Q: What does DFT-r2SCAN give for Sn substituting for In in Hf3Rh2In3 [P31m] (1 in 18)?
A: The DOS within ~0.4 eV of E<sub>F</sub> is 0.407 states/eV per atom.

Q: What does r2SCAN+D3(BJ) give for CuSiO<sub>3</sub> [#51] (remark: not the ground state)?
A: The highest spin magnetic moment among all atomic sites is 0.722 μ_B.

Task: estimate the DFT-r2SCAN result for F<sub>O</sub> (next to 2 Nb) in NaBa<sub>3</sub>Nb<sub>2</sub>O<sub>9</sub> [#164] (sublattice concentration 1/18).
Answer: unit-cell edge length a 5.889 Å, lattice constant c 7.331 Å, average distance from the dopant site to its 2 nearest neighbors 2.301 Å and volumetric strain based on volume per atom 0.510 %

Q: What does DFT-HSE06 give for the (100) facet of PdAu<sub>2</sub>Al<sub>6</sub> [#71] (6.3 Å thick) (remark: doubtful)?
A: The DOS within ~0.2 eV of E<sub>F</sub> is 0.255 states/eV per atom.

Task: estimate the DFT-r2SCAN result for Ga<sub>In</sub> (14-fold site) in Ca<sub>4</sub>MgIn<sub>3</sub> [#166] (sublattice concentration 1/12).
Answer: unit-cell edge length a 5.433 Å, lattice constant c 26.71 Å, average distance from the dopant site to its 14 nearest neighbors 3.532 Å and volumetric strain based on volume per atom -0.970 %

Task: estimate the vdW-DF-C09 result for the (100) facet of Ca<sub>2</sub>PtO<sub>4</sub> [#55] (8.6 Å thick).
Answer: ionization potential (IP) 3.91 eV

Task: estimate the DFT-HSE06 result for Na<sub>2</sub>MgAlF<sub>7</sub> [#74].
Answer: theoretical largest gap near E<sub>F</sub> 9.188 eV and theoretical highest occupied to lowest unoccupied eigenvalue gap 9.188 eV

Q: What does DFT-HSE06 give for the (010) facet of Sc<sub>3</sub>Ru<sub>2</sub>Co [#65] (19.9 Å thick)?
A: The DOS within ~0.2 eV of E<sub>F</sub> is 0.444 states/eV per atom.

Task: estimate the DFT-PBEsol result for Zr substituting for Hf (site 1 of 2) in Hf2InC [R3m] (1 in 14).
Answer: DOS within ~0.4 eV of E<sub>F</sub> 0.314 states/eV per atom

Q: What does DFT-r2SCAN give for the (100) surface of BaPtGe3 [I4mm] (4.6 Å film)?
A: The work function Φ is 3.66 eV.

Q: What does r2SCAN+D3(BJ)-ATM give for neutral Sn<sub>Nb</sub> (site 1 of 2) in Nb<sub>4</sub>ZnSnC<sub>2</sub> [#187] (32-atom simulation cell)?
A: The DOS within ~0.4 eV of E<sub>F</sub> is 0.490 states/eV per atom.

Q: What does DFT-HSE06 give for the (110) facet of TaPt [#129] (11.8 Å thick)?
A: The theoretical energy gap is 0.00 eV.
As measured, bulk TaPt (phase not stated) has a band gap of 0 eV (a metal, no gap).

Q: What does DFT-PBEsol give for neutral As<sub>In</sub> (site 3 of 4) in In<sub>4</sub>Al<sub>2</sub>N<sub>5</sub>As [#8] (36-atom supercell, elemental reference states)?
A: The formation energy is 1.78 eV.

Q: What does OFR2 give for T′-La<sub>4</sub>Ni<sub>3</sub>O<sub>8</sub>?
A: The DOS within ~0.4 eV of E<sub>F</sub> is 0.259 states/eV per atom.

Task: estimate the sX-LDA result for LiCr<sub>2</sub>IO<sub>6</sub> [#146].
Answer: theoretical energy gap 3.11 eV

Q: What does DFT-r2SCAN give for the (110) facet of AuSb [#225] (4.0 Å thick)?
A: The DOS within ~0.2 eV of E<sub>F</sub> is 0.766 states/eV per atom.